Formula & Symmetry & System & Theory & Remark & Result \\
\hline
monoclinic LiRuO$_3$ & C2/m & - & HISS & - & electronic density of states near the Fermi level (within about 0.4 eV) 0.226 states/eV per atom \\
orthorhombic germanium monoxide & Pmn2$_1$ & 2D slab, 1 layer & rVV10 & - & conduction band minimum below the vacuum level 2.95 eV \\
CsRbPdS2 & Imm2 & neutral Rb interstitial, 35-atom cell, from the pure elements & GGA-PBEsol & - & formation energy E$_f$ 1.76 eV \\
orthorhombic ordered Zr$_{0.125}$Ti$_{0.875}$N & Cmmm & point defect O$_\text{N}$ (site 1 of 3), 1 in 16 & HISS & - & electronic density of states near the Fermi level (within about 0.4 eV) 0.315 states/eV per atom \\
Li12Ta3BiO16 & R3m & - & MACE-MPA-0 (machine-learned potential) & - & polycrystalline shear modulus in the Voigt-Reuss-Hill approximation 58.05 GPa; Young's modulus E in the Hill approximation 144.8 GPa; max. Γ phonon freq. (computed cell) 798.3 cm^-1; mixing energy relative to Li$_3$BiO$_4$ and Li$_3$TaO$_4$ in the I-43m structure -15.56 meV per atom; isotropic Poisson ratio (VRH) 0.247; aggregate compressional wave velocity V$_P$ 5.530 km s⁻¹ \\
monoclinic CoCu$_5$ & Pm & - & GGA-PBEsol & - & magnetic moment 0.23 Bohr magnetons per atom \\
cubic Ag$_3$AuSn$_4$Sb$_4$ & P-43m & - & GGA-PBEsol & - & D$_{calc}$ 8.052 g/cm3; ⟨d$_{NN}$⟩ 2.903 Å; unit cell dimension a 6.737 Å; mean Ag–neighbor distance (8 nearest neighbors) 2.924 Å; mean Au–neighbor distance (8 nearest neighbors) 2.897 Å \\
scheelite zirconium germanate & - & Ge-site vanadium, 1 in 8 & LDA & doubtful: it includes the strain energy of another functional's geometry & substitutional energy -1.48 eV \\